{"compound": "SrSnSe2", "space_group": "R-3m", "method": "r²SCAN", "elastic shear modulus [GPa]": 28, "Young's modulus E [GPa]": 70}
{"compound": "K5Te", "space_group": "Pmmn", "method": "r²SCAN", "elastic shear modulus [GPa]": 2, "Young's modulus E [GPa]": 5}
{"compound": "YAl3N4", "space_group": "P63mc", "method": "r²SCAN", "elastic shear modulus [GPa]": 70, "Young's modulus E [GPa]": 186}
{"compound": "LaAg4Cd8", "space_group": "I4/mcm", "method": "GGA-PBEsol", "elastic shear modulus [GPa]": 13, "Young's modulus E [GPa]": 36}
{"compound": "ZrRhAs", "space_group": "F-43m", "method": "r²SCAN", "elastic shear modulus [GPa]": 64, "Young's modulus E [GPa]": 169}
{"compound": "CaNi2As2", "space_group": "I4/mmm", "method": "GGA-PBEsol", "elastic shear modulus [GPa]": 46, "Young's modulus E [GPa]": 118}
{"compound": "LuMnGa", "space_group": "Pnma", "method": "r²SCAN", "elastic shear modulus [GPa]": 51, "Young's modulus E [GPa]": 126}
{"compound": "Sn4Bi", "space_group": "R-3m", "method": "r²SCAN", "elastic shear modulus [GPa]": 22, "Young's modulus E [GPa]": 57}
{"compound": "Pd4Au3In", "space_group": "I4/mmm", "method": "r²SCAN", "elastic shear modulus [GPa]": 45, "Young's modulus E [GPa]": 124}
{"compound": "WOCl4", "space_group": "I4", "method": "r²SCAN+rVV10", "elastic shear modulus [GPa]": 11, "Young's modulus E [GPa]": 27}
{"compound": "NbW4Ge2Si8", "space_group": "I4/mmm", "method": "GGA-PBEsol", "elastic shear modulus [GPa]": 176, "Young's modulus E [GPa]": 416}
{"compound": "Se2S", "space_group": "P21/c", "method": "r²SCAN", "elastic shear modulus [GPa]": 7.4, "Young's modulus E [GPa]": 18.3}